Simulation summary

Compound, Space group, System, Method, Remark, Result, measured
tetragonal Ga₄GeSb₂Se, "I-42m, tetragonal", -, r2SCAN+rVV10, -, "phonon thermal conductivity κ_ph in the direction where it is highest, from the Boltzmann equation with r2SCAN at 300 K 10.20 W/(m·K); κ_L enhancement of the isotopically pure crystal over natural abundance at 300 K in r2SCAN with van der Waals interactions 1.78 %", -
Mn2TeO6, P42/mnm, -, Boltzmann equation in r2SCAN, -, "proportion of κ_L due to wave-like phonon tunnelling at 300 K (Boltzmann equation, r2SCAN) 4.00 %; mean relative phonon linewidth at 300 K (BTE, r2SCAN) 1.30 %", -
chalcopyrite-ordered GaSb₀.₅As₀.₅, -, (102) slab, r²SCAN, -, surface energy σ 0.62 J/m2, -
monoclinic GaCd₂AgSe₂S₂, "Cm, monoclinic", (010) slab, r2SCAN+rVV10, -, ionization energy 5.82 eV, -
Ag2ZnSnS4, I-42m, -, r2SCAN+rVV10, -, static dielectric constant 9.6, -
tetragonal Al₂SiSe, "I-42d, tetragonal", "temperature: 300, mass of: Si, mass: 72.6", "Boltzmann equation in r2SCAN, with Si's mass set to 72.6", -, "wave-like tunneling fraction of the lattice thermal conductivity at 300 K from the Boltzmann transport equation in r2SCAN with the mass of one element altered 0.98 %; four-phonon contribution to the total scattering rate of heat-carrying phonons at 300 K with one element's mass modified (BTE, r2SCAN) 9.8 %; Λ_50 at 300 K (phonon BTE, r2SCAN, mass of one element changed) 206.7 nm; BTE-calculated LTC along the a axis at 300 K using r2SCAN with one element assigned a different mass 24.72 W/(m·K); b-direction κ_ph at 300 K from the Peierls–Boltzmann equation at the r²SCAN level, with one element assigned a different atomic mass 24.72 W/(m·K); r²SCAN Boltzmann transport lattice thermal conductivity κ_lat along c at 300 K with an artificial mass for one element 23.48 W/(m·K)", -
rhombohedral AlZnAsSe, "R3m, rhombohedral", -, r²SCAN, -, optical dielectric constant calculated with r2SCAN 7.30, -
monoclinic ZnCu₂GeSeS₃, "Cm, monoclinic", (001) slab, r²SCAN, -, surface energy σ 0.46 J/m2, -
Ag2HgGeS4, Pc, (032) surface, r²SCAN, perhaps lowered by a distortion, surface energy σ 0.27 J/m2, -
orthorhombic Co₃Fe₂Si, "Cmmm, orthorhombic", -, r²SCAN, -, "width of the hyperbolic energy window 0.00 eV; CIE 1976 a,b chroma 1; L* colour parameter 77; a* value 0.00; b* value -1; smallest principal value of ħω_p 5.24 eV", -
Ca4CdS5, R3m, -, r²SCAN, -, G-modulus 8 GPa; Young's modulus of elasticity 23 GPa, -
tetragonal RhFe₃, "P4/mmm, tetragonal", -, PBEsol, -, average phonon-limited current spin polarization 73 %; maximum spin polarization of the phonon-limited current over all directions 76 %; magnitude of the mean spin polarization P of the phonon-limited conductivity 73 %; electron-phonon resistivity at 300 K along the direction of highest conductivity 8.00 μΩ·cm, -
monoclinic OsPrBa₂O₆, "C2/m, monoclinic", -, r²SCAN, -, "phonon mean free path at which the normalized cumulative κ_L reaches 0.5 (BTE with r2SCAN, T = 300 K) 3.0 nm; 4ph scattering rate Γ_4ph normalised by the total rate for heat-carrying modes at 300 K (BTE with r2SCAN force constants) 19.5 %", -
rhombohedral SnZn₂O₄, "R-3, rhombohedral", -, "an independent-particle absorption spectrum (r2SCAN, shifted to HSE06's gap)", -, theoretical offset of the absorption edge above E_g 0.35 eV; birefringence at 589 nm 0.023; n at 589 nm 1.94, SnZn2O4 (Fd-3m): refractive index = 2
orthorhombic N₂O, "Pnma, orthorhombic", (110) slab, r2SCAN+rVV10, -, surface energy σ 0.11 J/m2, -
monoclinic Rh₂Th₅, "C2/c, monoclinic", -, PBEsol, -, electron-phonon resistivity at 300 K along the direction of highest conductivity 94.74 μΩ·cm; ratio of the largest to the smallest principal resistivity 1.37; ρ_ph(77 K) from Ziman's resistivity formula 25.46 μΩ·cm; temperature coefficient of the phonon-limited resistivity at 300 K 0.340 % per K; Drude scattering time τ at 300 K 5.3 fs; Drude plasma frequency ω_p from PBEsol 2.83 eV, -
RbBiS2, R-3m, -, r2SCAN+rVV10, -, K_0 44 GPa, -
cubic ZnPtY₄, "F-43m, cubic", -, G₀W₀@r2SCAN, -, G0W0 electron lifetime at 2 eV 3.77 fs; single-shot GW inelastic MFP of excited electrons at 2 eV 0.4 nm; single-shot GW inelastic MFP of excited electrons at 5 eV 0.1 nm; inelastic lifetime τ of 2 eV holes in the G0W0 approximation 2.0 fs; hole IMFP at 2 eV (G0W0) 0.4 nm, -
tetragonal Ga₃SrGe, "I4mm, tetragonal", -, r2SCAN+rVV10, -, mass density 5.79 g/cm^3; decomposition energy ΔE_d (compound minus competing phases) 41 meV/atom; energy of cohesion 3.44 eV/atom; total density of states (TDOS) at E_F 0.23 per eV per atom, -
hexagonal Zr₅Si₃N, "P6₃/mcm, hexagonal", (11-22) slab, r²SCAN, -, surface energy σ 1.89 J/m2, -
ilmenite-type ZnSnO3, R-3, temperature: 300, "Boltzmann equation in PET-MAD, on a structure that the potential relaxed and DFT didn't", -, "κ_C/(κ_P + κ_C) at 300 K (phonon BTE, ML potential) 5.35 %; relative weight of the four-phonon channel in the scattering of phonons that carry heat, from MLIP-based Boltzmann transport at 300 K 9.6 %; phonon mean free path at 50% cumulative lattice thermal conductivity at 300 K (BTE, machine-learning potential) 35.7 nm; κ_lat (a axis, 300 K, MLIP-BTE) 6.94 W/(m·K); κ_lat along the b axis at 300 K from the phonon Boltzmann equation with a machine-learned potential 6.94 W/(m·K); lattice thermal conductivity along the c axis at 300 K (BTE, MLIP) 5.85 W/(m·K)", -
orthorhombic Ga₂FeO₄, "Imma, orthorhombic", -, r2SCAN+U, -, G-modulus 78 GPa; Young's modulus of elasticity 207 GPa, -
hexagonal BeCaGe, "P-6m2, hexagonal", (0001) slab, r²SCAN, -, electron work function 1.60 eV, -
Cd2ScSbO6, R3, -, r²SCAN, -, "lattice contribution to the thermal conductivity along a at 300 K (Boltzmann transport, r2SCAN functional) 4.54 W/(m·K); phonon thermal conductivity along b at 300 K from r²SCAN Boltzmann transport calculations 4.54 W/(m·K); c-axis κ_lat at 300 K from first-principles Boltzmann transport (r²SCAN) 4.36 W/(m·K); phonon mean free path at which the normalized cumulative κ_L reaches 0.5 (BTE with r2SCAN, T = 300 K) 66.2 nm; average lattice thermal conductivity κ_L at 300 K without isotope scattering (Boltzmann transport equation, r2SCAN) 4.50 W/(m·K); 4ph scattering rate Γ_4ph normalised by the total rate for heat-carrying modes at 300 K (BTE with r2SCAN force constants) 12.0 %", -
cubic Tc₂MoHf, "Fm-3m, cubic", -, G₀W₀@r2SCAN, -, G0W0 electron lifetime at 2 eV 11.1 fs; single-shot GW inelastic MFP of excited electrons at 2 eV 4.4 nm; single-shot GW inelastic MFP of excited electrons at 5 eV 0.9 nm; inelastic lifetime τ of 2 eV holes in the G0W0 approximation 17.6 fs; hole IMFP at 2 eV (G0W0) 7.5 nm, -
Cd4Te3S, P-4m2, (001) surface, r2SCAN+rVV10, -, surface energy σ 0.45 J/m2, -
Zr2Ni6Cu, C2/m, "(111) surface, no spin", r²SCAN, -, surface energy σ 2.40 J/m2, -
monoclinic Sc₈As₄Se₃, "C2/m, monoclinic", -, "r2SCAN, with independent particles", -, Im(ñ) of the film at 193 nm 1.73; refractive index n of the film at 193 nm 1.66, -
tetragonal Cd₂SbBr, "I-42d, tetragonal", -, r²SCAN, -, G-modulus 7 GPa; Young's modulus of elasticity 19 GPa, -
NiAs-type SnAu, -, -, LDA, -, enthalpy of formation -0.20 eV/atom, "formation enthalpy = -30.5 kJ/mol (hexagonal, 298 K)"
rhombohedral La₂O, "R-3m, rhombohedral", -, rev-vdW-DF2, -, mass density 6.47 g/cm^3; decomposition energy ΔE_d (compound minus competing phases) 206 meV/atom; total density of states (TDOS) at E_F 1.22 per eV per atom, -
orthorhombic In₂MgCu₂S₅, "C222₁, orthorhombic", -, r²SCAN, -, K_0 70 GPa, -